Si: silicon with 2 B and 1 N added, and 2 Si removed, in charge state −1, structure d2b167; r²SCAN; relative energy (starting structure = 0): -0.70 eV